Q: What does LDA give for Ca11 La3 O14 Sm2 in P4mm (compare: mixture) (remark: 4f moments left out)?
A: The maximum local magnetic moment (LDA) is 0.00 μB.

Q: What does LDA give for Nd1 Os1 Te4 Tm4 in Cm (compare: mixture) (remark: 4f moments left out)?
A: The maximum local magnetic moment (LDA) is 0.00 μB.